First-principles data

We ran PET-OMAD on orthorhombic Al1 Hf3 N1 (Cmcm) and found that its thermal pressure coefficient at 300 K from a machine-learning potential is 3.06 MPa/K.